PbCdSe$_{2}$ (P3m1) (at 2 GPa) was studied in DFT-PBEsol, where its computed minimum direct band gap equals 1.127 eV. Within ωB97X, Cs$_{2}$BaCd$_{2}$Se$_{4}$ (C2/m) (on the lattice of Cs2BaCd2Te4) is found to have a computed minimum direct band gap of 6.334 eV. ScAl$_{3}$S$_{4}$F$_{4}$ (P3m1) was studied in HSEsol, where its computed minimum direct band gap equals 4.686 eV. Within MS2, LiAlS$_{2}$ (lithium aluminum disulfide) (I$\bar{4}$2d) is found to have a computed minimum direct band gap of 4.055 eV.